Simulation summary

A (100) slab of LaPdSn₂ in Cmcm (9.0 Å thick layer) was studied in r2SCAN, where its theoretical E_gap equals 0.00 eV.
The (11-20) surface of 2H-YCuO2 in P63/mmc (7.0 Å film) was studied in HISS, where its theoretical direct gap Eg,dir equals 3.953 eV.